N-doped HfS2 (P3̅m1), 2.08% N_S, 6.2×10²⁰ cm⁻³, ordered uncharged dopants in a bulk layered crystal, r2SCAN+rVV10-optimized lattice of the undoped material, spin-orbit effects ignored by LAK on r2SCAN+rVV10 geometries (remark: not checked against measurements) → energy shift on doping of the lowest component of the split conduction band minimum -0.052 eV, CB-edge spectral weight in the lowest split level 63 %, conduction band edge shift ΔEc on doping (second-lowest split level) 0.329 eV, spectral weight (split conduction band edge, 2nd-lowest level) 21 %, ΔE on doping (3rd-lowest sublevel of the split CB edge) 0.532 eV, share of spectral weight in the third-lowest sublevel of the split CBM 11 %
amorphous In-Zn-O with In:Zn = 2:1, O atom (bonded to 4 In; 3.24 Å from the defect) at interstitial H (charge -1; as H on metal; nearest metals Zn at 1.7 Å, In at 1.9 Å, Zn at 2.8 Å, Zn at 3.0 Å and Zn at 3.4 Å) by LAK on r2SCAN geometries (remark: such values missed their lab check; a learned potential made the glass; usually not the lowest form at this charge; includes a lasting rearrangement of the glass) → ¹⁷O NMR quadrupolar coupling parameter C_Q 1.75 MHz
gas-phase dissociative ionization e⁻ + AlMe2(iPr-amd) → AlMe2⁺ + iPr-amd + 2 e⁻, iPr-amd: N,N'-diisopropylacetamidinato by PBE0-D3(BJ)//ωB97X-D3(BJ) (remark: not checked against measurements) → thermochemical onset at 0 K 11.27 eV
bare tetragonal SrTiO3(001), SrO-ended, ordered monolayer of the sulfonic acid C6H6O3S (R-SO3H → RSO3* + H*, R = phenyl, H* on a surface anion), 2.2 molecules per nm², 2 per cell by rev-vdW-DF2 (remark: not checked against measurements) → average reaction energy per adsorbate (uncoated surface and gas as reference, negative = favourable) -3.19 eV, areal reaction energy ΔE/A (uncoated surface and gas as reference, ΔE < 0 favorable) -7.0 eV/nm²